* magnesium titanium nickel antimonide MgTiNi₂Sb₂ (I-42d, tetragonal), 600 K: r²SCAN frequency below which heat is carried in 100 nm grains (50%) 82 cm-1, frequency below which heat is carried in 100 nm grains (90%) 126 cm-1
* La₃CuSiSe₇ (P6₃, hexagonal), 300 K: r2SCAN+rVV10 frequency below which heat is carried in 100 nm grains (50%) 42 cm-1, frequency below which heat is carried in 100 nm grains (90%) 95 cm-1
* manganese vanadium selenide Mn₂VSe₄ (C2/m, monoclinic), 600 K: r²SCAN frequency below which heat is carried in 100 nm grains (50%) 59 cm-1, frequency below which heat is carried in 100 nm grains (90%) 138 cm-1
* BaAl2SnS6 (C2/c), at 300 K: r2SCAN+rVV10 frequency below which heat is carried in 100 nm grains (50%) 48 cm-1, frequency below which heat is carried in 100 nm grains (90%) 186 cm-1
* silver indium aluminum selenide AgIn₄AlSe₈ (P-42m, tetragonal), 300 K: r2SCAN+rVV10 frequency below which heat is carried in 100 nm grains (50%) 42 cm-1, frequency below which heat is carried in 100 nm grains (90%) 69 cm-1
* CaZnGe₂N₄ (I-4, tetragonal), 300 K: r²SCAN frequency below which heat is carried in 100 nm grains (50%) 86 cm-1, frequency below which heat is carried in 100 nm grains (90%) 220 cm-1
* Hf2Pt2InBi (I-42d), at 600 K: r²SCAN frequency below which heat is carried in 100 nm grains (50%) 57 cm-1, frequency below which heat is carried in 100 nm grains (90%) 111 cm-1
* TaON (I41md), at 600 K: r²SCAN frequency below which heat is carried in 100 nm grains (50%) 113 cm-1, frequency below which heat is carried in 100 nm grains (90%) 367 cm-1